DFT results

PBEsol predicts that the SrMnTeO₆ (11-20) surface [P312, #149] (t_film = 10.2 Å) has a highest spin moment of any atom of 2.468 μ_B.
LDA+U+SOC predicts that UO2Br [Cmcm] has a highest spin moment of any atom of 0.769 μ_B and a maximum absolute site-resolved orbital moment m_orb of 1.735 μ_B.
SCAN+rVV10 predicts that CsFeI₂Br [C2/m, #12] has a highest spin moment of any atom of 3.421 μ_B.
r2SCAN gives the (100) surface of CaVAs2O8 [C2/m] (4.0 Å film) a highest spin moment of any atom of 0.108 μ_B.
PBEsol+U+SOC gives ScInGaCrO6 [R3] a highest spin moment of any atom of 2.991 μ_B and a maximum absolute site-resolved orbital moment m_orb of 0.031 μ_B.
r2SCAN+D3(BJ) gives Ba substituting for K (Ba_K) (next to 4 F and 2 H) in K₂HF [P4/mmm, #123] (1 of 16 replaced) a highest spin moment of any atom of 0.130 μ_B.
HSE06 gives Fe₂Ga₂S₅ [P6₃/mmc, #194] (remark: not the ground state) a highest spin moment of any atom of 3.613 μ_B.
HSE06 gives the Fe₅Ni₆Ge (001) surface [Immm, #71] (t_film = 5.2 Å) (remark: doubtful: the cells may be in different spin or electronic states, so their differences needn't come from the stated change) a highest spin moment of any atom of 3.389 μ_B.
WC gives RbScFeCl₆ [P312, #149] a highest spin moment of any atom of 3.398 μ_B.
HSE06 predicts that the (10-10) surface of FrMnBr3 [P63/mmc] (6.6 Å film) (remark: not the ground state) has a highest spin moment of any atom of 4.653 μ_B.
r2SCAN gives a 2D sheet of GdSI a highest spin moment of any atom of 6.999 μ_B.
MS-PBEl gives Rb2CuCl2Br2 [P21/c] (remark: doubtful: the moment doesn't fit the electron count, so bands are partly filled on this k-mesh) a highest spin moment of any atom of 0.194 μ_B.